Calculated properties

rev-vdW-DF2 run on Sc₃Rh₄Cu(101̄0) surface in R3̄m, 6.4 Å thick film (remark: doubtful: it includes the strain energy of another functional's geometry) finished: specific surface energy = 2.1 J/m²
hybrid DFT (HSE06) run on Hf₂Zr₇(101̄0) surface in P6̄2m, 22.4 Å thick film (remark: doubtful: it includes the strain energy of another functional's geometry) finished: specific surface energy = 1.9 J/m²